With r²SCAN, we obtain for the (11-20) face of scandium gallium carbide ScGa3C3 in #187 (6.9 Å film) a mean NN distance of 1.984 angstrom, a distance between the top and bottom atomic planes of the slab of 5.206 angstrom and a minimum atomic pair distance r_min of 1.852 angstrom.
Calculations on the aluminum indium gallium arsenide AlInGaAs3 in #9 with GFN1-xTB (tight binding) yield a G_Hill of 21.87 GPa, an isotropic Young's modulus in the Voigt–Reuss–Hill (VRH) scheme of 57.77 GPa and a maximum zone-centre vibrational frequency of the computational cell of 377.8 cm^-1.
Calculations on the (100) surface of alpha-cristobalite-like CO2 in P41212 (8.1 Å film) with r²SCAN yield a mean NN distance of 1.306 angstrom, a distance between the top and bottom atomic planes of the slab of 7.213 angstrom and a minimum atomic pair distance r_min of 1.182 angstrom.
With PBEsol, we obtain for ordered In0.8Al0.2P0.8As0.2 in #160 a calculated E_g of 0.50 eV.
Calculations on Mo on the Ta site in Au3TaS2Te2 in #35 (under -0.8% of biaxial strain in the (010) plane (on the ordered crystal's own axes), 1 in 4) with PBEsol (remark: doubtful: it includes the strain energy of another functional's geometry) yield a substitution energy of 1.99 eV.
Calculations on neutral H in an interstitial position in rutile SnO2 (under +3% of biaxial strain in the (001) plane, 24-atom cell, O-rich) with PBE (remark: doubtful: it includes the strain energy of another functional's geometry) yield a formation energy E_f of 0.47 eV.
Calculations on ordered Hf0.5Ti0.5N(10-10) surface in #164 (7.9 Å film) with r²SCAN yield a work function Φ of 4.09 eV.
Calculations on the (100) face of scandium indium nitride Sc5InN6 in #12 (9.5 Å film) with PBE yield an ionisation energy of 3.12 eV.
With rev-vdW-DF2, we obtain for a freestanding sheet of MoSeTe in #164 (2 layers) an ionisation energy of 4.42 eV.
Calculations on ordered Si0.5Sn0.5(11-20) surface in #156 (8.5 Å film, hydrogen-capped) with PBE yield a calculated E_g of 0.92 eV.
With PBE, we obtain for Na on the Mg site (next to 12 Mg) in Mg7V intermetallic in #225 (3.57% Na) (remark: not the ground state) an a of 8.863 angstrom, a doped-site bond distance d_avg, averaged over the 12 nearest neighbours of 3.164 angstrom and a change in average atomic volume of 0.862 %.
With LDA, we obtain for a freestanding sheet of ZrSeTe in #156 (2 layers) a DOS near E_F (about ±0.2 eV) of 0.240 states/eV per atom.
Calculations on a freestanding sheet of B2CTe in #156 (2 layers) with LDA yield an energy of cleavage of 0.39 J/m2.
Calculations on a neutral Hf vacancy (site 2 of 5) in Hf5ZrAl2N2 in Cm (30-atom cell) with PBEsol yield a DOS near E_F (about ±0.4 eV) of 0.547 states/eV per atom.
Calculations on the (110) face of titanium silicide TiSi in #225 (7.1 Å film) with PBE yield a DOS near E_F (about ±0.2 eV) of 0.896 states/eV per atom.
Calculations on MgZn4O5 in Cm with PBEsol yield a ΔE_f of -1.70 eV/atom.
Calculations on the scandium indium aluminum nitride Sc3InAl2N6 in #5 with PBE0 yield a calculated widest gap in the density of states around E_F of 3.225 eV and a calculated ε(lowest unoccupied) − ε(highest occupied) of 3.225 eV.
Calculations on a neutral vacant Sn site (site 5 of 11) in osmium tin oxide Os3Sn15O14 in #8 (32-atom cell) with r2SCAN+D3(BJ)-ATM yield a net spin magnetisation per cell of 2 Bohr magnetons and a largest atomic spin magnetic moment of 0.322 Bohr magnetons.
With PBE, we obtain for Se on the N site (site 5 of 6) in indium gallium aluminum nitride InGa3Al2N6 in #156 (1 in 18) (remark: doubtful) a net spin magnetisation per cell of 0.124 Bohr magnetons and a largest atomic spin magnetic moment of 0.008 Bohr magnetons.
Calculations on wurtzite SiGe in P63mc with PBE yield a calculated lowest direct band-gap energy E_dir of 0.384 eV.
With LDA, we obtain for a neutral vacant Mo site in NbMoCr2Al2C2 in #156 (32-atom cell, from the pure elements) a formation energy E_f of 2.32 eV.
Calculations on a neutral B vacancy in InBP2 in R3m (28-atom cell, from the pure elements) with PET-MAD-S 1.6 (machine-learned potential) yield a formation energy E_f of -1.10 eV.
With PW91, we obtain for Hf2ZrCN2 in #6 a DOS near E_F (about ±0.4 eV) of 0.271 states/eV per atom.
With PBEsol, we obtain for the (0001) face of lithium silver phosphide Li2AgP in #194 (19.0 Å film) a surface energy per unit area of 0.49 J/m2.